DFT results

When the Sr-Rh-Sn compound Sr$_{2}$Rh$_{12}$Sn$_{7}$ [P-6] is calculated with r2SCAN, for the best-conducting or the mean polarisation (remark: above a zero of ε1 at 0.60 eV that is too damped to count), the energy of the lowest plasmon for the best-conducting or the mean polarisation is 13.49 eV.
When scandium cobalt antimonide (Sc$_{6}$CoSb$_{2}$) [P-62m] is calculated with r2SCAN+rVV10, for the best-conducting or the mean polarisation (remark: above a zero of ε1 at 0.46 eV that is too damped to count), the energy of the lowest plasmon for the best-conducting or the mean polarisation is 14.88 eV.